At the DFT (PBEsol) level, a (001)-oriented MnP-type palladium monogermanide surface in Pnma, no. 62 (film thickness 6.2 Å) shows a surface energy per unit area of 1.44 J/m2.
At the PET-OMat-S (machine-learned potential) level, a (11-20)-oriented WC-type niobium nitride surface in P-6m2, no. 187 (film thickness 5.9 Å) shows a surface energy per unit area of 2.66 J/m2.
At the PW91 level, the (110) surface of TaNbC2 in P4/mmm (8.9 Å film) (remark: doubtful: it includes the strain energy of another functional's geometry) shows a surface energy per unit area of 1.45 J/m2.
According to DFT (PBEsol), a (010)-oriented beta-gold monoselenide surface (film thickness 3.7 Å) has a surface energy per unit area of 0.63 J/m2.
At the DFT-LDA level, the (11-20) surface of Ga3P2As in P3m1 (5.8 Å film) (remark: doubtful: it includes the strain energy of another functional's geometry) shows a surface energy per unit area of 0.95 J/m2.
According to SCAN, a (110)-oriented B1 yttrium nitride surface (film thickness 8.7 Å) (remark: doubtful: it includes the strain energy of another functional's geometry) has a surface energy per unit area of 2.55 J/m2.
At the vdW-DF-cx level, a (100)-oriented surface of hafnium titanium silicide (HfTiSi₂) in Pmn2₁, no. 31 (film thickness 3.7 Å) (remark: doubtful: it includes the strain energy of another functional's geometry) shows a surface energy per unit area of 2.32 J/m2.
At the DFT (PBEsol) level, a (110)-oriented L10 NiCo surface (film thickness 8.6 Å) shows a surface energy per unit area of 2.83 J/m2.
According to DFT (PBE), the (100) surface of C49 TiSi2 in Cmcm (5.3 Å film) has a surface energy per unit area of 2.05 J/m2.
According to DFT (PBE), a (010)-oriented surface of Pt-Cu-Al compound PtCuAl in Ima2, no. 46 (film thickness 13.1 Å) has a surface energy per unit area of 1.09 J/m2.
At the PET-MAD-S 1.6 (machine-learned potential) level, a (010)-oriented Cs₂Rb₂Se₃S₃ surface in Cm, no. 8 (film thickness 11.9 Å) shows a surface energy per unit area of 0.24 J/m2.
At the MACE-MPA-0+D3(BJ) (machine-learned potential) level, a (110)-oriented TlCsClI surface in P4mm, no. 99 (film thickness 6.8 Å) shows a surface energy per unit area of 0.16 J/m2.
According to DFT-LDA, a (11-20)-oriented Cd₃S₂Se surface in P-3m1, no. 164 (film thickness 7.7 Å) (remark: doubtful: it includes the strain energy of another functional's geometry) has a surface energy per unit area of 0.71 J/m2.
At the MACE-MPA-0 (machine-learned potential) level, a (11-20)-oriented Al₂PSb surface in R3m, no. 160 (film thickness 12.4 Å) shows a surface energy per unit area of 0.49 J/m2.
At the DFT (PBE) level, a (100)-oriented bronze-phase titanium dioxide surface (film thickness 5.9 Å) shows a surface energy per unit area of 0.38 J/m2. Experimentally, TiO2 (rutile, P42/mnm) has a mean surface energy of 2.2 J/m² (surface enthalpy).
According to MACE-MPA-0 (machine-learned potential), a (100)-oriented surface of lanthanum rhodium germanide (LaRhGe₃) in I4mm, no. 107 (film thickness 8.9 Å) has a surface energy per unit area of 0.93 J/m2.
At the DFT (PBEsol) level, a (100)-oriented surface of tungsten molybdenum silicide (W₂MoSi₆) in C2/m, no. 12 (film thickness 11.7 Å) shows a surface energy per unit area of 2.76 J/m2.
According to DFT-LDA, a (010)-oriented Al₂AsN surface in Cm, no. 8 (film thickness 5.4 Å) (remark: doubtful: it includes the strain energy of another functional's geometry) has a surface energy per unit area of 0.79 J/m2.
At the SevenNet-l3i5 (machine-learned potential) level, a (001)-oriented monoclinic nickel diphosphide surface in C2/c, no. 15 (film thickness 9.7 Å) shows a surface energy per unit area of 1.00 J/m2.
At the DFT (PBE) level, a (110)-oriented surface of platinum nickel silicide (PtNiSi₂) in Pmc2₁, no. 26 (film thickness 9.0 Å) shows a surface energy per unit area of 1.29 J/m2.
At the DFT (PBE) level, a (11-20)-oriented KO₃Br surface in R3m, no. 160 (film thickness 9.1 Å) shows a surface energy per unit area of 0.12 J/m2.
At the PBEsol+D3 level, the (110) surface of rutile ZnF2 in P42/mnm (10.2 Å film) shows a surface energy per unit area of 0.85 J/m2.
At the PET-OMat-S (machine-learned potential) level, a (010)-oriented surface of Ni-Cu compound NiCu₂ in Immm, no. 71 (film thickness 8.8 Å) shows a surface energy per unit area of 1.91 J/m2.
According to DFT (PBEsol), the (10-10) surface of Sc2InGaO6 in P-3m1 (5.8 Å film) has a surface energy per unit area of 0.97 J/m2.
At the DFT-LDA level, a (100)-oriented surface of silver selenide (Ag₂Se) in Cmcm, no. 63 (film thickness 4.5 Å) shows a surface energy per unit area of 0.50 J/m2.
According to MACE-MPA-0 (machine-learned potential), a (010)-oriented surface of hafnium tungsten titanium carbide (Hf₂WTiC₄) in C2/m, no. 12 (film thickness 6.4 Å) has a surface energy per unit area of 2.90 J/m2.
At the DFT (PBEsol) level, the (100) surface of MgZn2O3 in Cmc21 (14.6 Å film) shows a surface energy per unit area of 1.09 J/m2.
According to PET-OMat-S (machine-learned potential), a (0001)-oriented surface of W-Cr compound W₄Cr in R-3m, no. 166 (film thickness 4.5 Å) has a surface energy per unit area of 3.58 J/m2.
At the DFT-LDA level, a (100)-oriented surface of scandium indium nitride (Sc₃In₂N₅) in C2/m, no. 12 (film thickness 4.7 Å) (remark: doubtful: it includes the strain energy of another functional's geometry) shows a surface energy per unit area of 3.27 J/m2.
At the DFT (PBEsol) level, a (11-20)-oriented In₃PAsSb surface in P3m1, no. 156 (film thickness 4.3 Å) shows a surface energy per unit area of 0.42 J/m2.
At the PET-OMat-S (machine-learned potential) level, a (100)-oriented Ti₂Ag₂SiGe surface in Pmn2₁, no. 31 (film thickness 7.6 Å) shows a surface energy per unit area of 1.51 J/m2.
According to PW91, a (10-10)-oriented surface of chromium tantalum carbide (CrTaC₂) in R-3m, no. 166 (film thickness 3.6 Å) (remark: doubtful: it includes the strain energy of another functional's geometry) has a surface energy per unit area of 2.45 J/m2.